{"formula": "RhC6N6H3", "sg": "P-31m", "case": "-1.2% biaxial strain in the (0001) plane", "xc": "hybrid DFT (HSE06)", "calculated lowest direct bandgap [eV]": 7.123, "hole eff. mass (directional harmonic avg.) [m_0]": 2.658, "strain energy per atom [meV per atom]": 0.253, "mean biaxial stress (tension positive) [GPa]": -0.240}
{"formula": "PbHg3SSe3", "sg": "P3m1", "case": "-4.5% biaxial strain in the (0001) plane, other dimensions held", "xc": "PBE0", "remark": "doubtful", "calculated lowest direct bandgap [eV]": 1.426}
{"formula": "SnGeO3", "sg": "R-3", "case": "+1% uniaxial strain along [11-20]", "xc": "hybrid DFT (HSE06)", "calculated lowest direct bandgap [eV]": 3.929}
{"formula": "CdPb3S2SeTe", "sg": "I4mm", "case": "on the lattice of MgPb3S2SeTe", "xc": "hybrid DFT (HSE06)", "calculated lowest direct bandgap [eV]": 1.001}